* a free-standing (110) film of 12 cation layers cut from monoclinic (P21/c) ZrO2, bare: r²SCAN on r²SCAN+rVV10 geometries (remark: not checked against measurements) surface energy σ (mean of both faces) 1.50 J/m^2, total energy relative to the bulk m-phase (P21/c) 299.7 meV per cation, unsigned vacuum potential jump ΔV_vac between opposite faces 0.00 eV
* a free-standing (111) film of 3 cation layers cut from cubic P-43m HfO2, bare, held to its symmetry: r²SCAN+rVV10 (remark: not checked against measurements; keeps its phase only while its symmetry is held) surface energy σ (mean of both faces) 1.48 J/m^2, total energy relative to the bulk m-phase (P21/c) 834.7 meV per cation, ΔE above the lowest-energy configuration found for the same film 4 meV per cation, unsigned vacuum potential jump ΔV_vac between opposite faces 0.03 eV
* free-standing (-111) slab of monoclinic (P21/c) Hf0.5Zr0.5O2 with 5 cation layers, lateral cell dimensions optimized, areas counted as cut, Hf and Zr on alternating atomic planes, nothing adsorbed: r²SCAN on r²SCAN+rVV10 geometries (remark: not checked against measurements) surface energy σ (mean of both faces) 1.18 J/m^2, total energy relative to the bulk m-phase (P21/c) 324.0 meV per cation, unsigned vacuum potential jump ΔV_vac between opposite faces 0.02 eV
* a free-standing (101) film of 6 cation layers cut from rutile (P42/mnm) TiO2, 2×1 cell, with 3 H2O taken up on each face per 50 Å² cell: r²SCAN+rVV10 (remark: this method missed its lab check) surface energy σ (mean of both faces, relative to the crystal and free H2O at 0 K) 0.05 J/m^2, reaction energy per H2O taken up by the bare film (negative if exothermic) -1.467 eV
* freestanding (01-12)-oriented α-Al2O3 (corundum structure, R-3c) film 8 cation layers thick, Miller indices referred to a 4.8 × 4.8 × 13.0 Å cell, 1 HF adsorbed per 24 Å² surface cell on each side: r²SCAN on r²SCAN+rVV10 geometries (remark: not checked against measurements) surface energy σ (mean of both faces, relative to the crystal and free HF at 0 K) 0.49 J/m^2, formation energy from bulk corundum (α, R-3c) and free HF molecules at 0 K 94.0 meV per cation, reaction energy per HF taken up by the bare film (negative if exothermic) -2.212 eV
* intermetallic CuAl2(1 1 1) (space group I4/mcm), outer planes as cut: Al/Cu2/Al/Al2 at depths of 0.0/0.2/0.4/1.0 Å, axes: 6.0 × 6.0 × 4.9 Å: rev-vdW-DF2 (remark: not checked against measurements) surface energy σ (at mid-range chemical potentials) 1.35 J/m^2, surface energy σ (Al-poor limit) 1.34 J/m^2, surface energy σ (Al-rich limit) 1.36 J/m^2
* intermetallic IrAl(1 0 0) (space group Pm-3m), outer planes as cut: Ir/Al/Ir/Al at depths of 0.0/1.5/3.0/4.5 Å: rev-vdW-DF2 (remark: not checked against measurements) surface energy σ (at mid-range chemical potentials) 3.56 J/m^2, surface energy σ (Al-poor limit) 2.91 J/m^2, surface energy σ (Al-rich limit) 4.22 J/m^2
* NbAl3 (space group I4/mmm), (213) surface, outer planes as cut: Al/Al/Nb/Al at depths of 0.0/0.4/0.7/1.1 Å, axes: 3.8 × 3.8 × 8.6 Å: rev-vdW-DF2 (remark: not checked against measurements) surface energy σ (at mid-range chemical potentials) 1.97 J/m^2, surface energy σ (Al-poor limit) 2.01 J/m^2, surface energy σ (Al-rich limit) 1.92 J/m^2